Computed values

[B2GP-PLYP-D3(BJ)//ωB97X-D3(BJ)] gas-phase dissociation Nb(NMe2)5 → Nb(NMe2)4 + NMe2 (remark: not checked against measurements): 0 K bond dissociation energy = 2.35 eV
[PBE0-D3(BJ)//ωB97X-D3(BJ)] gas-phase dissociation In(C5Me5)Me2 → In(C5Me5)Me + CH3 (remark: not checked against measurements): 0 K bond dissociation energy = 2.35 eV
[ωB97M-V//ωB97X-D3(BJ)] the gas-phase dissociation CuF(vtms) → CuF + SiMe3(vinyl), vtms: vinyltrimethylsilane (remark: not checked against measurements): 0 K bond dissociation energy = 1.90 eV
[PBE0-D3(BJ)//ωB97X-D3(BJ)] the gas-phase dissociation CF2BrI → CFBrI + F (remark: not checked against measurements): 0 K bond dissociation energy = 4.63 eV